{"compound": "α-cristobalite SiO2(101) slab with 4.9 Si-H terminations per nm² of surface", "system": "reaction aniline → NHPh* + H* (by N-H scission, opening one of the surface's Si-O bonds), 1.63 nm² cell, gas at 10 Pa", "method": "transition-state theory on ωB97M-V//r2SCAN+rVV10", "remark": "r2SCAN+rVV10 missed its lab check on sticking probabilities; with estimated vibrations", "log k (base 10, k in s⁻¹) for the surface reaction from the adsorbed state at 250 °C": -7.0}